Calculated properties

cubic copper (space group Fm3̄m), interstitial-substitutional C-Cl pair (Cl on the Cu site), 108-site cell, d_pair = 3.93 Å, 1 host neighbor in common, CN(C–Cu) = 6
functional: DFT (r2SCAN)
displacement of Cl from the ideal lattice site: 0.18 Å